Simulation summary

the study of a defect (r2SCAN, against HSE06's band edges) gives vanadium on the Ga site in Sr₃Ga₂O₆ (space group I4/mmm) an energy of formation of the defect with the Fermi energy at the gap centre, in the growth limit that favours it of -1.11 eV.
the study of a defect (r2SCAN, against HSE06's band edges) gives a S interstitial (Sᵢ) in α-niobium(IV) oxide (space group I4₁/a) an energy of formation of the defect with the Fermi energy at the gap centre, in the growth limit that favours it of 3.99 eV and an interstitial formation energy at mid-gap (elemental reference) of 2.60 eV.
the study of a defect (r2SCAN+rVV10, against HSE06's band edges) gives N on the Te site (N_{Te}) in ordered Sn₀.₁₂₅Ge₀.₈₇₅Te (space group R3m) an energy of formation of the defect with the Fermi energy at the gap centre, in the growth limit that favours it of 2.43 eV.
the study of a defect (r2SCAN, against HSE06's band edges, with one trapped carrier's self-interaction removed) predicts that a F interstitial (Fᵢ) in BaSn₃O₄ (space group P-62c) has an energy of formation of the defect with the Fermi energy at the gap centre, in the growth limit that favours it of 1.66 eV and an interstitial formation energy at mid-gap (elemental reference) of -2.67 eV.
the study of a defect (r2SCAN, against HSE06's band edges) predicts that interstitial Ni in triclinic WO3 (space group P-1) has an energy of formation of the defect with the Fermi energy at the gap centre, in the growth limit that favours it of -1.29 eV and an interstitial formation energy at mid-gap (elemental reference) of -1.69 eV.
the study of a defect (r2SCAN, against HSE06's band edges) predicts that a Li interstitial (Liᵢ) in AgHg₂AlS₄ (space group I-42m) has an energy of formation of the defect with the Fermi energy at the gap centre, in the growth limit that favours it of 0.26 eV and an interstitial formation energy at mid-gap (elemental reference) of -2.00 eV.
the study of a defect (r2SCAN+rVV10, against HSE06's band edges) gives Co on the Au site (Co_{Au}) in Sr₂AuP (space group P2₁/m) an energy of formation of the defect with the Fermi energy at the gap centre, in the growth limit that favours it of 1.52 eV.
the study of a defect (r2SCAN+rVV10, against HSE06's band edges) predicts that a N interstitial (Nᵢ) in Ag₂SnSe₃ (space group Cc) has an energy of formation of the defect with the Fermi energy at the gap centre, in the growth limit that favours it of 3.71 eV and an interstitial formation energy at mid-gap (elemental reference) of 2.68 eV.
the study of a defect (r2SCAN, against HSE06's band edges, with one trapped carrier's self-interaction removed) gives Na on Sr's site in Sr3MoO6 (space group R-3) an energy of formation of the defect with the Fermi energy at the gap centre, in the growth limit that favours it of 0.75 eV.
the study of a defect (r2SCAN+rVV10, against HSE06's band edges) predicts that a Br interstitial (Brᵢ) in Ag₂CuPTe₄ (space group I-4) has an energy of formation of the defect with the Fermi energy at the gap centre, in the growth limit that favours it of 1.49 eV and an interstitial formation energy at mid-gap (elemental reference) of 0.41 eV.
the study of a defect (r2SCAN, against HSE06's band edges) predicts that a H interstitial (Hᵢ) in HgCdSeS (space group R3m) has an energy of formation of the defect with the Fermi energy at the gap centre, in the growth limit that favours it of 0.66 eV.
the study of a defect (r2SCAN+rVV10, against HSE06's band edges) predicts that Si on Sb's site in GaAl3Sb4 (space group P-43m) has an energy of formation of the defect with the Fermi energy at the gap centre, in the growth limit that favours it of 0.46 eV.